First-principles data

r2SCAN meta-GGA gives the (111) surface of D03 WTa3 (outermost layer Ta, subsurface Ta and W and, on the other side, outermost layer Ta, subsurface W) a mean surface energy of 3.22 J/m² and a mean tensile surface stress averaged over directions of 2.0 N/m.

r2SCAN meta-GGA predicts that the (021) surface of Ga7InN8 [#8] (outermost layer Ga4N3, subsurface N and, on the other side, outermost layer InGa3N4, subsurface N) has a mean surface energy of 1.72 J/m², a filled surface states above valence top of 0.23 eV, an empty surface states below conduction bottom of 0.21 eV and a mean tensile surface stress averaged over directions of -1.1 N/m.

r2SCAN meta-GGA predicts that the (103) surface of Co2O(PO4) [I41/amd] (ending in O over Co and O and, on the other side, ending in O over O) has a mean surface energy of 1.11 J/m² and a mean tensile surface stress averaged over directions of 1.8 N/m.

r2SCAN meta-GGA gives the (110) surface of RuBa3O6 [#12] (outermost layer a half layer of O, subsurface Ba) a mean surface energy of 0.72 J/m² and a mean tensile surface stress averaged over directions of 1.8 N/m.

r2SCAN meta-GGA gives the (101) surface of Sc3AgN [I4/mcm] (ending in Sc over ScAg and, on the other side, ending in N over Sc) a mean surface energy of 1.90 J/m² and a mean tensile surface stress averaged over directions of -0.4 N/m.

r2SCAN meta-GGA gives the (001) surface of Pt3Ni [#123] (outermost layer Pt, subsurface Ni and, on the other side, outermost layer Pt, subsurface Pt and Ni) a mean surface energy of 1.93 J/m² and a mean tensile surface stress averaged over directions of 3.3 N/m.

r2SCAN meta-GGA predicts that the (110) surface of V5SiB2 T2 phase (outermost layer a half layer of V, subsurface V2Si2 and, on the other side, outermost layer a half layer of V, subsurface B) has a mean surface energy of 3.50 J/m² and a mean tensile surface stress averaged over directions of 2.6 N/m.

r2SCAN meta-GGA predicts that the (001) surface of Al11Hf4Si [#47] (outermost layer 2 Al, subsurface Al and, on the other side, outermost layer HfAl, subsurface 2 Al) has a mean surface energy of 1.79 J/m² and a mean tensile surface stress averaged over directions of 0.3 N/m.

r2SCAN meta-GGA gives the (10-10) surface of RhCrAs [#189] (outermost layer Rh, subsurface As, Cr, Cr, As, Rh and RhCrAs and, on the other side, outermost layer RhCrAs, subsurface Rh) a mean surface energy of 1.64 J/m² and a mean tensile surface stress averaged over directions of 2.0 N/m.

r2SCAN meta-GGA predicts that the (100) surface of AlRh2Sc [#225] (outermost layer 2 Rh, subsurface ScAl and, on the other side, outermost layer ScAl, subsurface 2 Rh) has a mean surface energy of 2.50 J/m² and a mean tensile surface stress averaged over directions of 2.3 N/m.

r2SCAN meta-GGA predicts that the (100) surface of AuCu3-type YIn3 [Pm-3m] (ending in 2 In over YIn and, on the other side, ending in YIn over 2 In) has a mean surface energy of 0.86 J/m² and a mean tensile surface stress averaged over directions of 1.8 N/m.

r2SCAN meta-GGA predicts that the (10-11) surface of Ta3FeS6 [#182] (outermost layer S, subsurface Ta, S, S, Ta, S, S, Ta, S and Fe and, on the other side, outermost layer S, subsurface Ta, S, S, Ta, S and Fe) has a mean surface energy of 1.38 J/m² and a mean tensile surface stress averaged over directions of 0.3 N/m.